Calculated properties

rhombohedral C3Hf2NTi2 (space group No. 166), neutral nitrogen vacancy (V_N), 32-atom cell | HSE06 | density of states within about 0.4 eV of the Fermi level: 0.173 states/eV per atom
tetragonal SnTi2Zn (space group No. 123), neutral zinc vacancy (V_Zn), 32-atom cell | HSE06 | density of states within about 0.4 eV of the Fermi level: 0.541 states/eV per atom
tetragonal Nb7Ti (space group No. 139), tantalum atom occupying a niobium lattice site (Ta_Nb) (site 2 of 3), 1 in 28 | HSE06 | density of states within about 0.4 eV of the Fermi level: 1.239 states/eV per atom
orthorhombic Pd5SiZn2 (space group No. 55), copper atom occupying a zinc lattice site (Cu_Zn), 1 in 8 | PBEsol | density of states within about 0.4 eV of the Fermi level: 0.280 states/eV per atom
tetragonal AgNi5Te8 (space group No. 119), neutral nickel vacancy (V_Ni) (6-fold site), 28-atom cell | PBEsol | density of states within about 0.4 eV of the Fermi level: 0.635 states/eV per atom
tetragonal Co6GeV (space group No. 123), neutral vanadium vacancy (Vac_V), 32-atom cell | r2SCAN (remark: doubtful) | density of states within about 0.4 eV of the Fermi level: 0.813 states/eV per atom | spin polarisation near the Fermi level: -52.03 % | net spin moment of the cell: 34.56 μB | largest spin moment on one atom: 1.746 μB
L12 InPt3, iridium atom occupying a platinum lattice site (Ir_Pt), 1 in 24 | r²SCAN+SOC | density of states within about 0.4 eV of the Fermi level: 0.673 states/eV per atom
tetragonal CuIr4La2Si3 (space group No. 115), neutral iridium vacancy (V_Ir) (site 2 of 3), 30-atom cell | MS-B86bl | density of states within about 0.4 eV of the Fermi level: 0.514 states/eV per atom
tetragonal GeMn2Rh2Ru2Si (space group No. 115) | v2-sregTM | density of states within about 0.4 eV of the Fermi level: 0.506 states/eV per atom | spin polarisation near the Fermi level: 92.08 % | largest spin moment on one atom: 3.449 μB
tetragonal Au6CuIn2 (space group No. 136) | optB88-vdW | density of states within about 0.4 eV of the Fermi level: 0.251 states/eV per atom
orthorhombic C4LuMn4Sc (space group No. 22) | SG4 | density of states within about 0.4 eV of the Fermi level: 0.720 states/eV per atom
C15 Cr2Nb, nickel atom occupying a niobium lattice site (Ni_Nb), 1 in 8 | SOGGA | density of states within about 0.4 eV of the Fermi level: 1.034 states/eV per atom